Calculated properties

Y<sub>2</sub>ScInN<sub>4</sub> [P4mm, no. 99], (001) plane strained biaxially by -2%; hybrid DFT (HSE06); calculated energy gap 1.4 eV
NaCd<sub>2</sub>GaSe<sub>4</sub> [I-42m, no. 121]; r²SCAN+D3(BJ); ΔE<sub>f</sub> -0.9 eV/atom
Pt4Pd6LiAg [I4/mmm]; DFT-PBEsol; V/N 15 Å^3/atom
Ti4Cd [Fmmm]; DFT-PBEsol (remark: doubtful: it relaxed to a cell whose proportions differ from the given one's by over 8%); V/N 17 Å^3/atom